Computed values

| Crystal | Symmetry | Case | Theory | Remark | Result |
|---|---|---|---|---|---|
| Co4ZrHf2Ge2Si2 | Immm, #71 | - | PET-OMat-S (machine-learned potential) | without LO-TO splitting | highest Γ-point phonon frequency 413 1/cm |
| intermetallic CaIrNi | Imma, #74 | - | HISS | - | cell volume per atom 16.3 A^3/atom |
| sodium vanadium sulfide (NaVS2) | R3m, #160 | ε_[11-20] = +1%, uniaxial | LDA | not the ground state | net magnetic moment μ 0.50 μ_B/atom |
| Cd7BeS7Se | R3m | - | HSE06 | - | calculated direct gap E_g,dir 2.180 eV |
| barium lanthanum magnesium sulfide (BaLa2MgS5) | I4/mcm, #140 | ε_[110] = -2%, uniaxial | PET-OMAD-S (machine-learned potential) | - | cell volume per atom 23.9 A^3/atom |
| aluminum oxide (Al2O) | I41/amd, #141 | - | HSE06 | - | DOS within ~0.2 eV of E_F 0.024 states/eV per atom |
| Hg2PbSeTe2 | I4/mmm, #139 | - | r2SCAN | - | calculated energy gap 0.00 eV |
| sodium silver aluminum fluoride (NaAg2AlF6) | Fm-3m, #225 | P = 6 GPa | r2SCAN | - | cell volume per atom 11.5 A^3/atom |